1. Ta6WFe (I4/mmm): DFT (r2SCAN) energy of formation 0.0 eV per atom
2. AgIr2O6 (P-31m): DFT (r2SCAN) mean Bader basin volume (Ag) 16.0 Å³, mean Bader basin volume (Ir) 11.4 Å³, mean Bader basin volume (O) 11.7 Å³
3. C5H7N3OS (P-1): r2SCAN+rVV10 shifted to the HSE06 gap onset of direct absorption at 1 per μm 5.09 eV, calculated onset above band gap 0.04 eV, onset of direct absorption at 10 per μm 5.13 eV, direct absorption at 589 nm 0.00 per μm, efficiency of an ideal solar cell 0.5 μm thick by direct absorption 0.0 %
4. ScZrSb (I4/mmm): DFT (r2SCAN) resistivity times mean free path along worst axis 27.5 ×10⁻¹⁶ Ω m²
5. Rb2CuPu3O12 (P-1): DFT (r2SCAN) nearest neighbours (Pu–O) 1.81 Å, nearest neighbours (Cu–O) 1.91 Å, nearest neighbours (Rb–O) 3.00 Å
6. Pd7SnAs2 (I4/mmm): DFT (r2SCAN) interband ε2 (3 eV) 9.5, interband ε2 (5 eV) 6.1
7. La3Ni6Zn5 (Immm): DFT (r2SCAN) absorption of a small sphere in water (400 to 700 nm) 16 μm²/μm³, absorption of a small sphere in water (700 to 1350 nm) 5.2 μm²/μm³
8. AgHf4N3 (R-3m): DFT (r2SCAN) width of hyperbolic range 0.00 eV, mean interband ε2 from 800 to 2500 nm 59
9. ScIrGa4Al (P4/mmm): DFT (r2SCAN) mean Bader charge (Sc) 1.42 e, mean Bader charge (Ir) -1.45 e, mean Bader charge (Ga) -0.03 e, mean Bader charge (Al) 0.17 e
10. C10H13AgO2S2 (P-1): r2SCAN+rVV10 energy above hull 154 meV/atom, cohesive energy 4.56 eV/atom, density 1.91 g/cm³
11. Zr2CoP2 (P63/mmc): DFT (r2SCAN) volume 16 Å³ per atom
12. Y3PtAu2In3 (P-62m): DFT (r2SCAN) states at Fermi level with spin-orbit coupling 0.44 per eV per atom
13. ScPdAuIn (F-43m): DFT (r2SCAN) shear modulus 32.5 GPa, Young's modulus 89.6 GPa, Poisson ratio 0.38, density 10.5 g/cm³, hydrostatic bulk modulus 125 GPa, universal anisotropy index 3.2
14. Mg3Pt4Al (P4/mmm): DFT (r2SCAN) calculated band gap with spin-orbit coupling 0.00 eV
15. KZnPuS3 (Cmcm): r2SCAN+rVV10 volume 25 Å³ per atom
16. CsLaCdO3 (P21/m): DFT (r2SCAN) electron mass (at 23° from [101]) 0.57 m_e, electron mass (at 5° from [10−1]) 0.72 m_e, electron mass (along b) 0.75 m_e